First-principles data

We ran PBEsol on tetragonal In2CO (P-4m2, No. 115) and found that its C33 is 106.5 GPa, its C44 is 64.38 GPa, its VRH Poisson's ratio is 0.317, its polycrystalline longitudinal sound velocity is 5.074 km/s, its polycrystalline shear wave velocity is 2.626 km/s and its θD from the mean sound velocity is 346.4 K.

When tetragonal Mg2CuGaS4 (I-42m, No. 121) is calculated with r2SCAN, the C33 is 96.94 GPa, the C44 is 35.56 GPa, the VRH Poisson's ratio is 0.332, the polycrystalline longitudinal sound velocity is 5.827 km/s, the polycrystalline shear wave velocity is 2.920 km/s and the θD from the mean sound velocity is 356.0 K.

We ran PBEsol on tetragonal MoRh3Al2 (P4/mmm, No. 123) and found that its C33 is 354.5 GPa, its C44 is 159.6 GPa, its VRH Poisson's ratio is 0.263, its polycrystalline longitudinal sound velocity is 6.681 km/s, its polycrystalline shear wave velocity is 3.788 km/s and its θD from the mean sound velocity is 526.8 K.

When rhombohedral Pd3InSnSe2 (R-3m, No. 166) is calculated with PBEsol, the C33 is 171.2 GPa, the C44 is 16.93 GPa, the VRH Poisson's ratio is 0.383, the polycrystalline longitudinal sound velocity is 3.526 km/s, the polycrystalline shear wave velocity is 1.535 km/s and the θD from the mean sound velocity is 192.6 K.

We ran PBEsol on tetragonal LuAgO (P4/nmm, No. 129) and found that its C33 is 127.1 GPa, its C44 is 14.27 GPa, its VRH Poisson's ratio is 0.335, its polycrystalline longitudinal sound velocity is 3.550 km/s, its polycrystalline shear wave velocity is 1.767 km/s and its θD from the mean sound velocity is 229.9 K.

We ran PBEsol on hexagonal WMoTaC3 (P-6, No. 174) and found that its C33 is 876.6 GPa, its C44 is 223.3 GPa, its VRH Poisson's ratio is 0.238, its polycrystalline longitudinal sound velocity is 7.151 km/s, its polycrystalline shear wave velocity is 4.191 km/s and its θD from the mean sound velocity is 630.5 K.

We ran PBEsol on NbTi2InB (P4/mmm) and found that its C33 is 324.9 GPa, its C44 is 58.08 GPa, its Drude ħω_p (rms average over x, y and z) is 2.848 eV, its Drude ħω_p (ab-plane component) is 2.731 eV, its ωp ∥ c is 3.069 eV and its product of resistivity and electron mean free path, averaged over directions is 14.78 10⁻¹⁶ Ω m².

When tetragonal W3Si4 (I4/mmm, No. 139) is calculated with PBEsol, the C33 is 501.0 GPa, the C44 is 223.1 GPa, the VRH Poisson's ratio is 0.193, the polycrystalline longitudinal sound velocity is 6.576 km/s, the polycrystalline shear wave velocity is 4.055 km/s and the θD from the mean sound velocity is 557.0 K.

When tetragonal Cs2SbOF5 (I4mm, No. 107) is calculated with PBEsol, the C33 is 20.25 GPa, the C44 is 5.34 GPa, the VRH Poisson's ratio is 0.331, the polycrystalline longitudinal sound velocity is 2.219 km/s, the polycrystalline shear wave velocity is 1.114 km/s and the θD from the mean sound velocity is 133.5 K.

When trigonal MgYGaGe2 (P3m1, No. 156) is calculated with HSE06, the C33 is 119.8 GPa, the C44 is 48.02 GPa, the VRH Poisson's ratio is 0.225, the polycrystalline longitudinal sound velocity is 5.075 km/s, the polycrystalline shear wave velocity is 3.023 km/s and the θD from the mean sound velocity is 356.8 K.

We ran HSE06 on tetragonal Sc2GaSi2 (P4/mbm, No. 127) and found that its C33 is 190.8 GPa, its C44 is 91.04 GPa, its VRH Poisson's ratio is 0.218, its polycrystalline longitudinal sound velocity is 6.877 km/s, its polycrystalline shear wave velocity is 4.132 km/s and its θD from the mean sound velocity is 526.3 K.

We ran PBEsol on tetragonal Al5P2As2Sb (I-4m2, No. 119) and found that its C33 is 105.0 GPa, its C44 is 48.77 GPa, its VRH Poisson's ratio is 0.276, its empirically estimated Vickers hardness is 5.817 GPa, its polycrystalline longitudinal sound velocity is 6.072 km/s and its polycrystalline shear wave velocity is 3.378 km/s.